With HSE06 ΔSCF, we obtain for a Ge atom (bonded to 4 Si at 2.39 to 2.40 Å; 3.9 Å from the defect's centre; 0.7 Å into the Si0.5Ge0.5 from the interface) at a Si vacancy (charge 0; 3.5 Å into the Si0.5Ge0.5 from the interface) in a stack of Si0.5Ge0.5 grown pseudomorphically on Si(001) (remark: atoms' shifts narrowly missed their lab check; one small model of the interface) a core-level Ge 2p binding-energy shift (relative to the same atom without the defect) of -0.11 eV.

Calculations on a Ge atom (bonded to 1 H at 1.51 Å, 1 O at 1.78 Å and 2 Ge at 2.41 to 2.42 Å; bonded to the added H; 1.0 Å into the Ge from the interface) at interstitial H (charge -1; 0.1 Å into the amorphous GeO2 from the interface) in a stack of GeO2-covered Ge(001) with r²SCAN ΔSCF on HSE06 geometries (remark: atoms' shifts narrowly missed their lab check; one small model of the interface; includes a wider rearrangement of the stack; atoms move off their sites) yield a core-level Ge 2p binding-energy shift (relative to the same atom without the defect) of -0.79 eV.

With HSE06 ΔSCF on r²SCAN geometries, we obtain for the S–S complex (SGe–SGe) in diamond-cubic germanium (space group Fd-3m) (at the measured lattice, charge +2, atom: Ge with 1 S at 2.39 Å and 3 Ge at 2.43 to 2.47 Å, 2.4 Å from the defect) (remark: such values missed their lab check; one k-point can split like atoms by about 0.3 eV) a core-level Ge 2p binding-energy shift (relative to the perfect crystal) of 0.98 eV.